{"formula": "bare Ir(111)", "case": "surface Ir atom (bonded to 9 Ir, and to O of the adsorbate; 0.1 Å above the adsorbate-free surface's top heavy atom; one of 2 alike) beside intact adsorbed HCHO, coverage 0.98 per nm²", "xc": "r²SCAN ΔSCF on r²SCAN+rVV10 geometries", "remark": "at best metastable, as a reacted form is lower", "Ir 4f7/2 core-level binding energy relative to EF (calibrated against one experimental peak) [eV]": 60.58, "XPS chemical shift of Ir 4f7/2 from the substrate component [eV]": -0.23, "initial-state part of BE(Ir 4f7/2) − BE(substrate Ir 4f7/2) [eV]": -0.26, "Ir 4f7/2 final-state shift vs. the substrate line [eV]": 0.03}